First-principles data

When a (11-20)-oriented GaAl2P3 surface (P3m1, No. 156) (film thickness 3.9 Å) is calculated with HSE06@PBE, the electron affinity is 3.47 eV.